* TaNbRu$_2$Co$_2$Al$_2$ in P-4m2, (1+1) SL: HSE magnetization M 0.2 Bohr magnetons per atom
* Nb2Fe3Pt3 in Pmmm: r²SCAN magnetization M 0.5 Bohr magnetons per atom
* BaEuCu2Se2F2 in P4mm, 1 + 1 superlattice: GGA-PBEsol magnetization M 0.9 Bohr magnetons per atom
* Au$_2$MnRhS$_4$ (gold manganese rhodium sulfide) in P2, (1+1) SL: LDA magnetization M 0.3 Bohr magnetons per atom
* MnSeTe, two-dimensional structure, parallel bilayer, Se-on-Mn stacking: rVV10 magnetization M 1.0 Bohr magnetons per atom
* LaCeCu$_2$Si$_2$ (lanthanum cerium copper silicide) in P-6m2, (2+2) SL: r²SCAN magnetization M 0.2 Bohr magnetons per atom
* intermetallic LaCoBi$_2$ in P4/nmm: GGA-PBEsol magnetization M 0.2 Bohr magnetons per atom
* intermetallic MgCoNiIn in F-43m: PBEsol+SOC magnetization M 0.1 Bohr magnetons per atom